Calculated properties

Q: What does PET-OMAD-S (machine-learned potential) give for the neutral point defect Sn_In (site 4 of 5) in In12 Mg1 Sn3 [P4/mmm] (vs. pure elements, 32 atoms/cell) (remark: doubtful: it relaxed to a cell whose proportions differ from the given one's by over 8%)?
A: The E_f is -0.02 eV.

Q: What does vdW-DF-cx give for the neutral point defect V_Ge in Be1 Ge1 K2 Te4 [I-4] (vs. pure elements, 32 atoms/cell) (remark: doubtful: it includes the strain energy of another functional's geometry)?
A: The E_f is 1.67 eV.

Task: estimate the r2SCAN+D3(BJ)+SOC result for the point defect S_Br in Br2 I1 Zr1 [Cmcm] (1-in-16 replacement).
Answer: mean density of states in a window of roughly ±0.4 eV centred on EF 0.185 states/eV per atom

Q: What does DFT-r2SCAN give for the point defect Ni_Pt (11-fold site) in hexagonal Pt2Si (16.7% Ni-doped)?
A: The cell length a is 6.396 Å, the c is 3.565 Å, the avg. dopant–NN distance (11 neighbors) is 2.719 Å and the relative change in volume per atom is -2.921 %.

Q: What does DFT (LDA) give for the (110) surface of Hf2ZrC3 [I4/mmm] (9.3 Å film)?
A: The mean density of states in a window of roughly ±0.2 eV centred on EF is 0.171 states/eV per atom.

Q: What does DFT-r2SCAN give for Al substituting for Zn in Sr2ZnO3 [C2/c] (1 in 4)?
A: The calculated maximum gap around the Fermi energy is 2.702 eV and the calculated energy separation between the highest filled and lowest empty states is 0.000 eV.

Q: What does DFT-HSE06 give for the (001) surface of Pd2SnP [Pnma] (13.6 Å film) (remark: doubtful: it includes the strain energy of another functional's geometry)?
A: The surface formation energy is 1.30 J/m^2.

Q: What does DFT-HSE06 give for Cd2Zn4SSe5 [Cm]?
A: The mass per unit volume is 5.171 g/cm3, the average nearest-neighbour interatomic distance is 2.458 Å, the cell length a is 21.38 Å, the b is 4.097 Å, the c is 7.098 Å and the β angle of the conventional unit cell is 109.4 degrees.

Task: estimate the rVV10 result for the point defect La_Ta in 2H-TaSe2 [P6_3/mmc] (1-in-8 replacement) (remark: doubtful: the cells may differ in a second way, such as a distortion that only some of them made, so their differences needn't come from the stated change).
Answer: mean density of states in a window of roughly ±0.4 eV centred on EF 0.577 states/eV per atom

Q: What does BLYP give for a (1 0 0)-oriented Pd8 Ta1 surface [I4/mmm] (12.4 Å thin film)?
A: The mean density of states in a window of roughly ±0.2 eV centred on EF is 0.820 states/eV per atom.

Task: estimate the DFT-HSE06 result for the point defect Mo_Hg in stannite Cu2HgSiTe4 [I-42m] (1-in-4 replacement) (remark: doubtful: the moment doesn't fit the electron count, so bands are partly filled on this k-mesh).
Answer: calculated energy separation between the highest filled and lowest empty states 0.000 eV, M_tot per cell 2.25 Bohr magnetons and largest local magnetic moment (spin contribution) 2.020 Bohr magnetons

Task: estimate the DFT-r2SCAN result for Cs substituting for Rb in RbK4CuO2Se [P4/mmm] (1 in 4) (remark: doubtful).
Answer: calculated maximum gap around the Fermi energy 1.454 eV

Task: estimate the HSE12 result for a (0 1 0)-oriented Mo2 Nb1 Ta1 surface [Cmm2] (6.9 Å thin film).
Answer: electron work function 4.86 eV

Q: What does DFT-PBEsol give for the point defect Hf_Co in PdCoO2 delafossite (1-in-7 replacement)?
A: The substitution energy E_sub is -4.76 eV.

Task: estimate the DFT-HSE06 result for the point defect In_Au (5-fold site) in Au3 Ge4 La2 Pd1 [P4mm] (1-in-12 replacement) (remark: doubtful: it includes the strain energy of another functional's geometry).
Answer: substitution energy E_sub 0.89 eV

Q: What does rMS-RPBEl give for a neutral O interstitial in CaSn2Sb [P4/mmm] (32-atom cell)?
A: The mean density of states in a window of roughly ±0.4 eV centred on EF is 0.465 states/eV per atom.

Q: What does r2SCAN+rVV10 give for B6 Co21 Mn2 [Fm-3m] (remark: doubtful: it includes the strain energy of another functional's geometry)?
A: The formation energy per atom is -0.14 eV per atom.

Task: estimate the PET-OMat-S (machine-learned potential) result for CdSn4Te5 [I4/mmm].
Answer: elastic stiffness constant C44 12.08 GPa, Poisson's ratio (Hill) 0.282, longitudinal sound velocity vl (polycrystalline) 3.260 km s⁻¹, polycrystalline shear wave velocity 1.795 km s⁻¹ and Debye temperature from elastic constants 187.5 K

Task: estimate the DFT-HSE06 result for a (110) surface slab of Ir8 Mg1 (parent-cubic {100} orientation, thickness of about 12 Å, with replacement of the outermost iridium by ruthenium).
Answer: mean density of states in a window of roughly ±0.2 eV centred on EF 0.875 states/eV per atom

Task: estimate the r2SCAN+rVV10 result for a neutral Ge vacancy in ZrFe3Ge2 [P63/mmc] (36-atom cell, from the pure elements).
Answer: E_f 2.04 eV

Task: estimate the DFT-r2SCAN result for a (1 0 0)-oriented As1 Sc1 Sr1 surface [I4/mmm] (6.6 Å thin film).
Answer: mean density of states in a window of roughly ±0.2 eV centred on EF 0.885 states/eV per atom

Q: What does AM05 give for the neutral point defect V_S (site 4 of 4) in Cu4 Mn1 S7 Si2 [P1] (supercell of 28 atoms)?
A: The M_tot per cell is 9.998 Bohr magnetons and the largest local magnetic moment (spin contribution) is 4.202 Bohr magnetons.

Q: What does DFT-r2SCAN give for the (010) surface of CdZn2Te3 [Imm2] (6.6 Å film)?
A: The surface formation energy is 0.32 J/m^2.

Task: estimate the DFT-HSE06 result for As1 Na1 Pb2 Rb1 Sb1 [Cm].
Answer: V/N 34.6 Å³/atom

Task: estimate the r2SCAN+D3(BJ)+SOC result for Mg1 Pd1 Pt1 Zr1 [F-43m].
Answer: mean density of states in a window of roughly ±0.2 eV centred on EF 0.572 states/eV per atom and average Fermi velocity 5.383 10⁵ m/s

Q: What does MACE-MPA-0 (machine-learned potential) give for a neutral Fe interstitial in FeSb4 [C2221] (30-atom cell, Fe-rich)?
A: The E_f is 0.65 eV.

Task: estimate the DFT-HSE06 result for a (0 1 0)-oriented Ag1 Ca4 Cu1 N2 surface [Amm2] (8.8 Å thin film).
Answer: electron work function 2.98 eV

Q: What does DFT-r2SCAN give for Ag substituting for Pd in Sc4Ru3Pd [P4/mmm] (1 in 4)?
A: The mean density of states in a window of roughly ±0.4 eV centred on EF is 0.496 states/eV per atom.

Q: What does PBEsol+DMFT give for the (001) surface of Cu3Nb2O8 [P-1] (11.5 Å film) (remark: not the ground state)?
A: The highest long-lived on-site d-electron moment in the paramagnetic (PM) phase is 0.906 Bohr magnetons and the largest instantaneous d-shell moment m_inst is 0.969 Bohr magnetons.

Q: What does r2SCAN+D3(BJ) give for Cu2SnGeO6 [Pmm2]?
A: The average nearest-neighbor distance around Sn (CN = 4) is 1.968 Å.

Q: What does DFT-HSE06 give for the neutral point defect V_Zr (8-fold site) in O8 Pb1 Zr3 [I-42m] (vs. pure elements, 24 atoms/cell)?
A: The E_f is 17.39 eV.

Task: estimate the DFT-PBEsol result for the (10-10) surface of ScMnGe [P-62m] (22.6 Å film).
Answer: surface formation energy 2.06 J/m^2